Simulation summary

Formula & Case & Theory & Remark & Result \\
\hline
one Ni atom on free-standing monolayer 1T-SnS2 with one S vacancy in the upper face & where it lands from below & r²SCAN+rVV10 & this method missed its lab check & atom height above the monolayer mid-plane -1.82 Å \\
one O atom on free-standing monolayer 1H-MoS2 with O in place of one S of the upper face & where it lands from below & r²SCAN+rVV10 & - & height above the sheet's mid-plane -2.94 Å; q_Bader(O) -1.16 e; magnetic moment in the PAW sphere of O 0.00 μB; shortest distance between the guest O and the S atoms of the sheet 1.47 Å; max. atomic displacement (sheet) 0.11 Å; magnetic moment from the integrated net spin density 0.00 μ_B \\